First-principles data

DFT-r2SCAN predicts that Ag on Si's site in 3C-SiC [F-43m] (neutral, 3 unpaired electrons) has a displacement of Ag from the lattice site of 0.00 Å.
DFT-r2SCAN gives the W_Al defect in B2 ruthenium aluminide [Pm-3m] (remark: not checked against measurements) an isotropic principal value of the elastic dipole (positive if it expands the crystal) of 4.7 eV.
ωB97M-V//ωB97X-D3(BJ) predicts that the gas-phase dissociative electron attachment e⁻ + n-Si4H10 → SiH3SiH2SiH2⁻ + SiH3 (parent molecule: tetrasilane) (remark: not checked against measurements) has a thermochemical threshold energy at 0 K of 1.14 eV.
transition-state theory on rev-vdW-DF2//r²SCAN+rVV10 (no better than guessing on published processes) gives the initial uptake of MoCl5 after the inhibitor pinacolborane (100 Pa; a full layer wherever it stays) on clean Mo(110) surface versus an a-SiO2 surface with 4.1 OH groups per nm² (precursor at 10 Pa) (remark: this method missed its lab check on sticking probabilities; first steps on ideal surfaces, not a film's selectivity; one patch of a glass that a learned potential made; the slab has a lower form; this approach missed its lab check on selectivity; uptake on Mo(110) is rough; uptake on SiO2 is rough) a log10 of the uptake rate on Mo(110) over that on SiO2 (400 °C) of -3.4.